Calculated properties

r2SCAN meta-GGA predicts that tetragonal CoZr10Sb5 (I422, tetragonal) has a computed energy gap including spin-orbit interaction of 0.00 eV.

r2SCAN meta-GGA predicts that orthorhombic In3Ni (Pnma, orthorhombic) has a plasma frequency of 5.11 eV, an rms electron group velocity at EF of 7.63 ×10⁵ m/s, a figure of merit ρ0λ of 15.2 ×10⁻¹⁶ Ω m², a smallest principal plasma frequency of 4.75 eV, a Drude plasma energy (maximum over directions) of 5.51 eV and a best-axis ρλ of 12.9 ×10⁻¹⁶ Ω m².

r2SCAN meta-GGA predicts that Ac3O4I (P4/mmm) has an effective mass of electrons in the (001) plane of 0.29 mₑ and an electron effective mass along [001] of 1.2 mₑ.

r2SCAN meta-GGA predicts that trigonal SnTiHfC (P-3m1, trigonal) has a dNN(Ti–C) of 2.17 Å, a dNN(Hf–C) of 2.26 Å and a dNN(Ti–Sn) of 2.96 Å.

r²SCAN + SOC predicts that monoclinic MoO3 (Pc, monoclinic) has a hole-band spin splitting of 0.00 meV and a CB spin splitting of 92 meV.

r2SCAN meta-GGA predicts that orthorhombic CuNi3 (Imm2, orthorhombic) has a plasma frequency of 5.98 eV, an rms electron group velocity at EF of 4.39 ×10⁵ m/s, a figure of merit ρ0λ of 7.68 ×10⁻¹⁶ Ω m², a smallest principal plasma frequency of 5.50 eV, a Drude plasma energy (maximum over directions) of 6.56 eV and a best-axis ρλ of 5.93 ×10⁻¹⁶ Ω m².

r2SCAN meta-GGA predicts that Sr2ScPd3Sn4 (P-4m2) has a dNN(Pd–Sn) of 2.70 Å, a dNN(Sc–Sn) of 2.86 Å and a dNN(Sr–Sn) of 3.46 Å.

r²SCAN+rVV10 shifted to the HSE06 gap predicts that tetragonal TlNa2SbS4 (P-421c, tetragonal) has an ordinary refractive index at 589 nm of 2.58 and a RI at 589 nm (along c) of 2.50.

r2SCAN meta-GGA predicts that tetragonal Sn7ZnBa2 (P-4m2, tetragonal) has a Ba 5p PDOS per atom integrated over occupied states of 6.0, an occupied Ba 5p band centre relative to EF of -14.61 eV, a Zn 3d PDOS per atom integrated over occupied states of 10, an occupied Zn 3d band centre relative to EF of -7.46 eV, a Sn 5s PDOS per atom integrated over occupied states of 1.5 and an occupied Sn 5s band centre relative to EF of -7.43 eV.

r2SCAN meta-GGA predicts that tetragonal Ru5NbY2Si2 (P4/mbm, tetragonal) has an average volume per atom of 16.2 Å3/atom.

r2SCAN meta-GGA gives Li2CrS3 (C2/c) a formation energy of -1.13 eV/atom.

r2SCAN meta-GGA gives orthorhombic HfScSi2 (Amm2, orthorhombic) an orbital-resolved DOS at EF for Sc 3d (eV⁻¹ per Sc atom) of 0.55, an orbital-resolved DOS at EF for Hf 5d (eV⁻¹ per Hf atom) of 0.63 and an orbital-resolved DOS at EF for Si 3p (eV⁻¹ per Si atom) of 0.081.

r2SCAN meta-GGA predicts that orthorhombic Ti4Sb2N (Pbam, orthorhombic) has a magnitude of the Ti spin magnetic moment with spin-orbit coupling of 0.11 μ_B.

r²SCAN+rVV10 predicts that monoclinic MoK2O2S2 (C2/c, monoclinic) has an energy above hull (E_hull) of 0.0 meV atom⁻¹, a cohesive energy Ec of 4.53 eV/atom and a theoretical density of 2.86 g/cc.

r²SCAN+U predicts that monoclinic CoCaP2O7 (P21/c, monoclinic) has an avg. Bader vol. (Ca) of 12.3 Å^3, an avg. Bader vol. (Co) of 10.3 Å^3, an avg. Bader vol. (P) of 2.7 Å^3 and an avg. Bader vol. (O) of 14.9 Å^3.

r2SCAN meta-GGA gives orthorhombic W2NbB4 (Immm, orthorhombic) a plasma frequency of 6.20 eV, an rms electron group velocity at EF of 6.91 ×10⁵ m/s, a figure of merit ρ0λ of 9.40 ×10⁻¹⁶ Ω m², a smallest principal plasma frequency of 5.82 eV, a Drude plasma energy (maximum over directions) of 6.45 eV and a best-axis ρλ of 8.79 ×10⁻¹⁶ Ω m².